Sc,V-codoped polar orthorhombic HfO₂ (Pca2₁) with 9.38% Sc and 9.38% V on the cation sites (relaxed lattice parameters and positions (zero stress), one Hf₂₆Sc₃V₃O₆₄ SQS, no configurational averaging) was studied in r²SCAN+rVV10, where its effective coordination number of scandium equals 6.3, its mean bond distance of Sc to its bonded neighbours equals 2.139 angstrom, its effective coordination number of hafnium equals 6.6, its mean bond distance of Hf to its bonded neighbours equals 2.120 angstrom, its effective coordination number of vanadium equals 4.5 and its mean bond distance of V to its bonded neighbours equals 1.822 angstrom.